At the DFT-PBEsol level, AgIr in P4/mmm (remark: doubtful: it includes the strain energy of another functional's geometry) shows a mixing enthalpy (reference states: Ir and Ag, both in space group Fm-3m) of 591.0 meV per atom.